Computed values

Formula & Symmetry & System & Theory & Remark & Result \\
\hline
VZrCN & P4/mmm, tetragonal & - & DFT-PBEsol & doubtful & V/N 11 Å3/atom \\
zinc silicon nitride & P3m1, trigonal & under biaxial strain of +0.75% in the (0001) plane & DFT-PBEsol & - & strain energy per atom 1.389 meV atom⁻¹; mean biaxial stress (tension positive) 2.949 GPa \\
Pb2SiC & Cm & - & PET-OMAD-S (machine-learned potential) & without LO-TO splitting & highest phonon wavenumber at q = 0 (without LO–TO splitting) 753 cm-1 \\
La2ZnTiO6 & P4/mmm & - & DFT-PBE & - & electronic DOS in a window of about ±0.2 eV centered on the Fermi energy 0.052 states/eV per atom \\
ordered Mg$_{0.75}$Zn$_{0.25}$O & R-3m, rhombohedral & uniaxial strain ε = +0.5% along [11-20] & rigid-ion Morse (force field) & - & V/N 9 Å3/atom \\
ordered Hf$_{0.75}$Zr$_{0.25}$O$_{2}$ & Amm2, orthorhombic & under biaxial strain of -0.75% in the (001) plane & SevenNet-0+D3(BJ) (machine-learned potential) & - & V/N 11 Å3/atom \\
In$_{2}$Sc$_{5}$N$_{7}$ & C2/m, monoclinic & - & r2SCAN+rVV10 & doubtful: it includes the strain energy of another functional's geometry & E$_{form}$ -1.6 eV atom⁻¹ \\
TaLi$_{2}$SbO$_{6}$ & R3, rhombohedral & +2.4% equibiaxial strain in (11-20), other strain components zero & RPBE & doubtful & conduction-band effective mass 0.64 m_e \\